Computed values

crystal & space group & functional & result \\
\hline
Nb2CAs MAX phase & P63/mmc & r2SCAN, from the Fermi surface & mean plasma frequency 5.16 eV \\
Lu2CBi & P63/mmc & r2SCAN+rVV10, from the Fermi surface & mean plasma frequency 4.46 eV \\
MnFe2As & P4/mmm & r2SCAN, from the Fermi surface & mean plasma frequency 5.36 eV \\
BaAcNi$_3$As$_3$O & P4/nmm & r2SCAN, from the Fermi surface & mean plasma frequency 3.94 eV \\
Y$_2$MgNi$_2$ & Cmmm & PBE, from the Fermi surface & mean plasma frequency 3.76 eV \\
CsCu$_4$P$_2$ & R-3m & r2SCAN, from the Fermi surface & mean plasma frequency 3.88 eV \\
Zr$_2$SeBr$_5$ & Amm2 & r2SCAN, from the Fermi surface & mean plasma frequency 1.89 eV \\
Ba$_2$Ge$_5$Si & Amm2 & r2SCAN+rVV10, from the Fermi surface & mean plasma frequency 5.78 eV \\
Sc$_4$Ru$_3$Cl$_2$ & I4/mmm & r2SCAN+rVV10, from the Fermi surface & mean plasma frequency 3.05 eV \\
ScHfI$_6$ & R3 & r2SCAN+rVV10, from the Fermi surface & mean plasma frequency 0.98 eV \\
HfTaTe & P4/nmm & r2SCAN+rVV10, from the Fermi surface & mean plasma frequency 3.10 eV \\
ThRh$_3$Ga$_2$ & P6/mmm & r2SCAN+rVV10, from the Fermi surface & mean plasma frequency 4.73 eV \\
Li2IrPt & P-6m2 & r2SCAN, from the Fermi surface & mean plasma frequency 6.95 eV \\
RhAu$_3$Cd$_4$ & P4/mmm & a sum over the Fermi surface (r2SCAN on LDA's structure, without spin-orbit coupling) & mean plasma frequency 6.26 eV; lowest plasma frequency of any direction 4.79 eV; highest plasma frequency of any direction 6.88 eV; root-mean-square Fermi velocity 9.45 10⁵ m/s; resistivity times mean free path 12.9 10⁻¹⁶ Ω m²; resistivity times mean free path, along the best axis 10.7 10⁻¹⁶ Ω m² \\
YRhGe$_2$ & Immm & r2SCAN, from the Fermi surface & mean plasma frequency 3.21 eV \\
Ca$_6$Tl$_5$F$_2$ & I4/mmm & r2SCAN+rVV10, from the Fermi surface & mean plasma frequency 5.09 eV \\